Computed values

PBEsol ΔSCF on r2SCAN+rVV10 geometries predicts that a C atom (in C10H9ClHf; bonded to H, 2 C and Hf; one of 7 alike) of reacted HfCp2Cl2 (split into C10H9ClHf (on Mo), H (on Mo) and Cl (on Mo)) on pristine Mo(110) (coverage 0.89 per nm²) (remark: its lab check passed, but had no case like this; other products may be lower) has a core-level C 1s binding energy (from the Fermi level, calibrated to one measured line) of 285.05 eV. PBEsol ΔSCF on r2SCAN+rVV10 geometries predicts that a C atom (bonded to 3 H and N; one of 8 alike) of intact adsorbed Zr(NMe2)4 on clean amorphous InGaZnO4 surface (coverage 0.86 per nm²) (remark: its lab check passed, but had no case like this; one small patch, and a learned potential made the glass; partly dissociated, with a bond stretched by over 18%) has a core-level C 1s binding energy (from the vacuum level of the adsorbate-free surface, calibrated to one measured line) of 291.17 eV. PBEsol ΔSCF on r2SCAN+rVV10 geometries predicts that a C atom (in C2H6N; bonded to 3 H and N; one of 2 alike) of reacted Sn(NMe2)4 (split into C6H18N3Sn (on Rh) and C2H6N (on Rh)) on pristine Rh(111) (coverage 1.01 per nm²) (remark: its lab check passed, but had no case like this; other products may be lower) has a core-level C 1s binding energy (from the Fermi level, calibrated to one measured line) of 285.17 eV. r2SCAN ΔSCF on r2SCAN+rVV10 geometries predicts that a C atom (in C8H23N4Zr; bonded to H and N, and to 3 W of the surface) of reacted Zr(NMe2)4 (split into C8H23N4Zr (on W) and H (on W)) on pristine W(110) (coverage 0.88 per nm²) (remark: its lab check passed, but had no case like this; other products may be lower) has a core-level C 1s binding energy (from the Fermi level, calibrated to one measured line) of 284.28 eV. HSE06 ΔSCF on r2SCAN+rVV10 geometries predicts that a C atom (in C3H9NSi; bonded to 3 H and N; one of 2 alike) of the adsorbed product of the step O-SiMe2(NMe2)* + H → O-SiMe(NMe2)* + CH4 (earlier: SiMe2(NMe2)2 binds at O-H and loses NMe2 as HNMe2) on (101) surface of α-cristobalite SiO2 with a single-silanol density of 4.9 nm⁻² (coverage 0.61 per nm²) (remark: its lab check passed, but had no case like this; the product may have lower forms) has a core-level C 1s binding energy (from the vacuum level of the adsorbate-free surface, calibrated to one measured line) of 291.24 eV. HSE06 ΔSCF on r2SCAN+rVV10 geometries gives a C atom (in CH3; bonded to 3 H, and to Si of the surface) of reacted AlMe2Cl (split into CH3AlClF (with F from the slab, on F) and CH3 (on Si)) on Si(100)-(2×1), with one F on each dimer atom (coverage 0.85 per nm²) (remark: its lab check passed, but had no case like this; other products may be lower) a core-level C 1s binding energy (from the vacuum level of the adsorbate-free surface, calibrated to one measured line) of 290.02 eV. r2SCAN ΔSCF on r2SCAN+rVV10 geometries gives a C atom (bonded to 3 H and Pt; one of 3 alike) of intact adsorbed Pt(MeCp)Me3 on bare (0001) surface of α-Al2O3 (coverage 0.73 per nm²) (remark: its lab check passed, but had no case like this) a core-level C 1s binding energy (from the vacuum level of the adsorbate-free surface, calibrated to one measured line) of 289.42 eV. RPBE ΔSCF on r2SCAN+rVV10 geometries predicts that a C atom (bonded to 3 H and N; one of 2 alike) of intact adsorbed HNMe2 on bare NiAl(110) (coverage 1.08 per nm²) (remark: its lab check passed, but had no case like this; the hole is probably overscreened in this small cell) has a core-level C 1s binding energy (from the Fermi level, calibrated to one measured line) of 286.07 eV. RPBE ΔSCF on r2SCAN+rVV10 geometries predicts that a C atom (bonded to 3 H and N; one of 8 alike) of intact adsorbed Hf(NMe2)4 on Ru(0001), with a quarter layer of O in hcp hollows (2×2) (coverage 0.99 per nm²) (remark: its lab check passed, but had no case like this) has a core-level C 1s binding energy (from the Fermi level, calibrated to one measured line) of 285.00 eV. r2SCAN ΔSCF on r2SCAN+rVV10 geometries gives a C atom (bonded to H, C and N; 1.1 Å below the adsorbate-free surface's top heavy atom) of intact adsorbed imidazole on HfO2 (amorphous, 6.7 surface OH per nm²) (coverage 0.84 per nm²) (remark: its lab check passed, but had no case like this; one small patch, and a learned potential made the glass) a core-level C 1s binding energy (from the vacuum level of the adsorbate-free surface, calibrated to one measured line) of 290.15 eV. RPBE ΔSCF on r2SCAN+rVV10 geometries gives a C atom (bonded to H, 2 C and Ru, and to Ti of the surface; C-C 1.44 Å, C-Ru 2.22 Å, C-surface Ti 2.52 Å) of intact adsorbed RuCp2 on clean C54 TiSi2(001) surface (coverage 0.64 per nm²) (remark: its lab check passed, but had no case like this; the thin slab distorts; the surface is metastable, as it has a lower form; partly dissociated, with a bond stretched by over 18%) a core-level C 1s binding energy (from the Fermi level, calibrated to one measured line) of 285.12 eV. r2SCAN ΔSCF on r2SCAN+rVV10 geometries predicts that a C atom (in C5H5Mg; bonded to H, 2 C and Mg; one of 5 alike) of the adsorbed product of the step O-H* + MgCp2 → O-Mg(C5H5)* + CpH on MgO(111) after surface hydroxylation, with 13.1 OH/nm² in bridging positions (coverage 1.09 per nm²) (remark: its lab check passed, but had no case like this; the product may have lower forms) has a core-level C 1s binding energy (from the vacuum level of the adsorbate-free surface, calibrated to one measured line) of 287.39 eV. HSE06 ΔSCF on r2SCAN+rVV10 geometries gives a C atom (in C4F5; bonded to 2 F and C) of reacted hexafluorobutadiene (split into C4F5 (on N) and F (on Si)) on a-Si3N4 with 4.3 NH2/nm² and 4.3 NH/nm² (coverage 0.86 per nm²) (remark: its lab check passed, but had no case like this; one small patch, and a learned potential made the glass; the surface is metastable, as it has a lower form; other products may be lower; less sure, as electrons probably drifted into a level that the hole pulls down) a core-level C 1s binding energy (from the vacuum level of the adsorbate-free surface, calibrated to one measured line) of 293.78 eV. r2SCAN ΔSCF on r2SCAN+rVV10 geometries predicts that a C atom (bonded to 3 H and Si; one of 3 alike) of intact adsorbed SiMe3Cl on pristine Cu(111) (coverage 1.14 per nm²) (remark: its lab check passed, but had no case like this; the hole is probably overscreened in this small cell) has a core-level C 1s binding energy (from the Fermi level, calibrated to one measured line) of 284.39 eV. PBEsol ΔSCF on r2SCAN+rVV10 geometries gives a C atom (bonded to 3 H and Pt; C-Pt 2.11 Å) of intact adsorbed Pt(MeCp)Me3 on bare NiSi(010), in the setting Pnma, whose b is the shortest axis (coverage 0.89 per nm²) (remark: its lab check passed, but had no case like this; the thin slab distorts; the surface is metastable, as it has a lower form; partly dissociated, with a bond stretched by over 18%; at best metastable, as a reacted form is lower; a charge-transfer final state, so the main line may lie higher) a core-level C 1s binding energy (from the Fermi level, calibrated to one measured line) of 283.27 eV. r2SCAN ΔSCF on r2SCAN+rVV10 geometries gives a C atom (bonded to 3 H and N; C-N 1.45 Å; one of 2 alike) of intact adsorbed SiH(NMe2)3 on bare AlN (10-10) substrate (coverage 1.08 per nm²) (remark: its lab check passed, but had no case like this; at best metastable, as a reacted form is lower) a core-level C 1s binding energy (from the vacuum level of the adsorbate-free surface, calibrated to one measured line) of 292.46 eV. r2SCAN ΔSCF on r2SCAN+rVV10 geometries gives a C atom (bonded to 3 H and O; C-O 1.42 Å; one of 3 alike) of intact adsorbed Ti(OMe)4 on bare RuAl (110) substrate (coverage 1.00 per nm²) (remark: its lab check passed, but had no case like this) a core-level C 1s binding energy (from the Fermi level, calibrated to one measured line) of 285.92 eV. PBEsol ΔSCF on r2SCAN+rVV10 geometries predicts that a C atom (bonded to 3 H and C; one of 4 alike) of gaseous bis(acetylacetonato)nickel (Ni(acac)2) (isolated molecule) (remark: its lab check passed, but lacked some of these elements) has a core-level C 1s binding energy (from the vacuum level, calibrated to one measured line) of 290.53 eV and a core-level C 1s binding-energy shift (relative to C bonded to 4 H in gaseous CH4) of -0.31 eV. RPBE ΔSCF on r2SCAN+rVV10 geometries predicts that a C atom (bonded to 3 C and Ir) of gaseous (1,3-cyclohexadiene)(methylcyclopentadienyl)iridium (Ir(MeCp)(chd)) (isolated molecule) (remark: its lab check passed, but lacked some of these elements) has a core-level C 1s binding energy (from the vacuum level, calibrated to one measured line) of 290.31 eV and a core-level C 1s binding-energy shift (relative to C bonded to 4 H in gaseous CH4) of -0.53 eV. PBEsol ΔSCF on r2SCAN+rVV10 geometries gives a C atom (bonded to 3 H and N, and to Zr of the surface) of intact adsorbed HfCp(NMe2)3 on clean monoclinic ZrO2(-111) surface (coverage 0.75 per nm²) (remark: its lab check passed, but had no case like this) a core-level C 1s binding energy (from the vacuum level of the adsorbate-free surface, calibrated to one measured line) of 290.66 eV. HSE06 ΔSCF on r2SCAN+rVV10 geometries predicts that a C atom (bonded to H and 2 C; C-C 1.35 to 1.46 Å; the lower in binding energy of 2 such) of gaseous 1-ethylcyclopentadiene (EtCpH) (isolated molecule) has a core-level C 1s binding energy (from the vacuum level, calibrated to one measured line) of 289.88 eV and a core-level C 1s binding-energy shift (relative to C bonded to 4 H in gaseous CH4) of -0.96 eV. r2SCAN ΔSCF on r2SCAN+rVV10 geometries gives a C atom (bonded to 2 H and 2 C; one of 2 alike) of gaseous di-sec-butylamine (HNsBu2) (isolated molecule) a core-level C 1s binding energy (from the vacuum level, calibrated to one measured line) of 290.20 eV, a core-level C 1s binding-energy shift (relative to C bonded to 4 H in gaseous CH4) of -0.64 eV, an initial-state part of the C 1s shift (relative to C bonded to 4 H in gaseous CH4) of 0.27 eV and a final-state (screening) part of the C 1s shift (relative to C bonded to 4 H in gaseous CH4) of -0.91 eV. HSE06 ΔSCF on r2SCAN+rVV10 geometries gives a C atom (in C5H13AlO; bonded to 3 H and Al; one of 2 alike) of reacted AlMe2(OiPr) (inserted into a surface Ge-Si bond) on Si0.5Ge0.5(100)-2×1 with 1 ML of H (one on every dimer atom) (coverage 0.82 per nm²) (remark: its lab check passed, but had no case like this; one random arrangement of the alloy; other products may be lower) a core-level C 1s binding energy (from the vacuum level of the adsorbate-free surface, calibrated to one measured line) of 287.96 eV.